Computed values

Crystal  Symmetry  System  Method  Remark  Change in the rigid work of separation per Si atom (from the pure crystal's) [eV]  Peak traction (in rigid separation) [GPa]  Relative change in the peak traction (from the pure crystal's) [%]
Ru  P63/mmc  cleavage through a sheet of Si on Ru sites in the (0001) plane, 3.95 Si per nm² or 1 per 4 primitive cells of the plane, neutral cell, cut between atomic planes 2.13 Å apart  r²SCAN  not checked against measurements  -1.15  36.5  -7.9